Simulation summary

## orthorhombic LaPd4As2 in Cmmm, no. 65
DFT (r2SCAN) results
average volume per atom: 18 Å3/atom

## tetragonal ScNb2 in I4/mmm, no. 139
DFT (r2SCAN) results
remark: metallic, and in good metals electrons carry most of the heat
bulk modulus divided by modulus of rigidity: 3.13
P-wave velocity V_P: 4.83 km/s
transverse speed of sound: 2.29 km/s
average sound velocity: 2.58 km/s
T_D: 282 K
lower limit of lattice thermal conductivity: 0.71 W/m-K